{"formula": "Hf₂NiSb", "sg": "P2₁/m, no. 11", "xc": "r²SCAN", "average Bader charge of Hf [e]": 1.46, "average Bader charge of Ni [e]": -1.56, "average Bader charge of Sb [e]": -1.36}
{"formula": "Ba2Au3GaGe4", "sg": "P-4m2", "xc": "r²SCAN", "average Bader charge of Ba [e]": 1.30, "average Bader charge of Au [e]": -0.85, "average Bader charge of Ga [e]": 0.11, "average Bader charge of Ge [e]": -0.04}
{"formula": "RbNa2As", "sg": "Pmmn", "xc": "r2SCAN+rVV10", "average Bader charge of Rb [e]": 0.68, "average Bader charge of Na [e]": 0.75, "average Bader charge of As [e]": -2.18}
{"formula": "CaNiIn₆", "sg": "P4/mmm, no. 123", "xc": "r²SCAN", "average Bader charge of Ca [e]": 1.40, "average Bader charge of Ni [e]": -0.55, "average Bader charge of In [e]": -0.14}
{"formula": "YMgNiPd", "sg": "F-43m, no. 216", "xc": "r²SCAN", "average Bader charge of Y [e]": 1.62, "average Bader charge of Mg [e]": 1.52, "average Bader charge of Ni [e]": -1.34, "average Bader charge of Pd [e]": -1.80}
{"formula": "ScCu2Sn2", "sg": "I4/mmm", "xc": "r²SCAN", "average Bader charge of Sc [e]": 1.51, "average Bader charge of Cu [e]": -0.18, "average Bader charge of Sn [e]": -0.58}
{"formula": "HfFeGe", "sg": "Pnma, no. 62", "xc": "r²SCAN", "average Bader charge of Hf [e]": 1.50, "average Bader charge of Fe [e]": -0.10, "average Bader charge of Ge [e]": -1.40}
{"formula": "Pt₂PdAl", "sg": "P4/mbm, no. 127", "xc": "r²SCAN", "average Bader charge of Pt [e]": -0.84, "average Bader charge of Pd [e]": -0.46, "average Bader charge of Al [e]": 2.14}
{"formula": "LaMg2Zn3", "sg": "P6/mmm", "xc": "r²SCAN", "average Bader charge of La [e]": 1.20, "average Bader charge of Mg [e]": 1.44, "average Bader charge of Zn [e]": -1.36}
{"formula": "Ca₂BiSbO₆", "sg": "P2₁/m, no. 11", "xc": "r²SCAN", "average Bader charge of Ca [e]": 1.61, "average Bader charge of Bi [e]": 1.95, "average Bader charge of Sb [e]": 2.96, "average Bader charge of O [e]": -1.35}
{"formula": "Y₂WO₃(SeO₃)₃", "sg": "P-1, no. 2", "xc": "r²SCAN", "average Bader charge of Y [e]": 2.34, "average Bader charge of W [e]": 3.05, "average Bader charge of Se [e]": 2.11, "average Bader charge of O [e]": -1.17}
{"formula": "CaCuF₄", "sg": "I4₁/a, no. 88", "xc": "r2SCAN+U", "average Bader charge of Ca [e]": 1.70, "average Bader charge of Cu [e]": 1.42, "average Bader charge of F [e]": -0.78}
{"formula": "Ti6IrAu", "sg": "Pm-3", "xc": "r²SCAN", "average Bader charge of Ti [e]": 0.92, "average Bader charge of Ir [e]": -2.98, "average Bader charge of Au [e]": -2.52}
{"formula": "La₂Pd₃Cu₂", "sg": "Cmcm, no. 63", "xc": "r²SCAN", "average Bader charge of La [e]": 1.54, "average Bader charge of Pd [e]": -0.91, "average Bader charge of Cu [e]": -0.18}
{"formula": "MnAg₃Zn₁₂", "sg": "P4/mmm, no. 123", "xc": "r²SCAN", "average Bader charge of Mn [e]": 0.43, "average Bader charge of Ag [e]": -0.37, "average Bader charge of Zn [e]": 0.06}
{"formula": "Ga₅Al₆", "sg": "C2/m, no. 12", "xc": "r²SCAN", "average Bader charge of Ga [e]": -0.65, "average Bader charge of Al [e]": 0.54}